First-principles data

| Compound | Symmetry | Case | Functional | Remark | Average volume per atom [Å^3/atom] |
|---|---|---|---|---|---|
| MnTa2W2Cr | C2/m | - | r²SCAN | doubtful | 15.6 |
| Sc2BiAlO6 | R3 | +1% [0001] uniaxial strain | WC | - | 12.0 |
| Pb2AlNbO6 | Pmm2 | - | PET-MAD-S 1.6 (machine-learned potential) | - | 12.3 |
| MgAl2SnO6 | R32 | under 4 GPa | rigid-ion Morse (force field) | - | 9.4 |